Simulation summary

Sr2Ag12Al5 (R-3m) / r2SCAN meta-GGA / Im ε_inter at ħω = 3 eV: 6.9 / Im ε_inter at ħω = 5 eV: 4.0
NiPdNbTe3 (P2_1/m) / r2SCAN+rVV10 / Im ε_inter at ħω = 0.5 eV: 23 / Im ε_inter at ħω = 0.75 eV: 14 / Im ε_inter at ħω = 1 eV: 15 / Im ε_inter at ħω = 1.25 eV: 13 / Im ε_inter at ħω = 1.5 eV: 12 / Im ε_inter at ħω = 2 eV: 14
Ba2AgIn2 (C2/m) / r2SCAN meta-GGA / Im ε_inter at ħω = 0.5 eV: 30 / Im ε_inter at ħω = 0.75 eV: 29 / Im ε_inter at ħω = 1 eV: 27 / Im ε_inter at ħω = 1.25 eV: 27 / Im ε_inter at ħω = 1.5 eV: 27 / Im ε_inter at ħω = 2 eV: 20
Y4ScSe5 (I4/mmm) / r2SCAN meta-GGA / Im ε_inter at ħω = 0.5 eV: 34 / Im ε_inter at ħω = 0.75 eV: 8.6 / Im ε_inter at ħω = 1 eV: 4.3 / Im ε_inter at ħω = 1.25 eV: 3.1 / Im ε_inter at ħω = 1.5 eV: 2.4 / Im ε_inter at ħω = 2 eV: 1.9
Ca2AuAl (Amm2) / r2SCAN meta-GGA / Im ε_inter at ħω = 0.5 eV: 46 / Im ε_inter at ħω = 0.75 eV: 41 / Im ε_inter at ħω = 1 eV: 25 / Im ε_inter at ħω = 1.25 eV: 15 / Im ε_inter at ħω = 1.5 eV: 12 / Im ε_inter at ħω = 2 eV: 9.1
YMg4 (I4/m) / r2SCAN meta-GGA / Im ε_inter at ħω = 3 eV: 12 / Im ε_inter at ħω = 5 eV: 2.6
BaAg2Bi2O6 (C2/m) / r2SCAN meta-GGA / Im ε_inter at ħω = 0.5 eV: 20 / Im ε_inter at ħω = 0.75 eV: 6.7 / Im ε_inter at ħω = 1 eV: 2.2 / Im ε_inter at ħω = 1.25 eV: 0.87 / Im ε_inter at ħω = 1.5 eV: 1.2 / Im ε_inter at ħω = 2 eV: 1.6
BaNi2Al5 (Immm) / r2SCAN meta-GGA / Im ε_inter at ħω = 3 eV: 15 / Im ε_inter at ħω = 5 eV: 6.5
SrCaCuAu (Amm2) / r2SCAN meta-GGA / Im ε_inter at ħω = 0.5 eV: 45 / Im ε_inter at ħω = 0.75 eV: 39 / Im ε_inter at ħω = 1 eV: 27 / Im ε_inter at ħω = 1.25 eV: 16 / Im ε_inter at ħω = 1.5 eV: 12 / Im ε_inter at ħω = 2 eV: 11
La2PtSi (Amm2) / r2SCAN meta-GGA / Im ε_inter at ħω = 3 eV: 9.4 / Im ε_inter at ħω = 5 eV: 8.6
La3Zn2Si2 (C2/m) / r2SCAN meta-GGA / Im ε_inter at ħω = 3 eV: 12 / Im ε_inter at ħω = 5 eV: 8.0
MnCuZn2 (Fm-3m) / r2SCAN meta-GGA / Im ε_inter at ħω = 3 eV: 9.0 / Im ε_inter at ħω = 5 eV: 10
La2Pt4InGe3 (P-4m2) / r2SCAN meta-GGA / Im ε_inter at ħω = 0.5 eV: 77 / Im ε_inter at ħω = 0.75 eV: 46 / Im ε_inter at ħω = 1 eV: 27 / Im ε_inter at ħω = 1.25 eV: 17 / Im ε_inter at ħω = 1.5 eV: 16 / Im ε_inter at ħω = 2 eV: 11
Sc3Zr (P63/mmc) / r2SCAN meta-GGA / Im ε_inter at ħω = 3 eV: 12 / Im ε_inter at ħω = 5 eV: 4.7
YPd2CuAl4 (R-3m) / r2SCAN meta-GGA / Im ε_inter at ħω = 3 eV: 9.8 / Im ε_inter at ħω = 5 eV: 7.0
V6NiSb (Pm-3) / r2SCAN meta-GGA / Im ε_inter at ħω = 3 eV: 19 / Im ε_inter at ħω = 5 eV: 9.2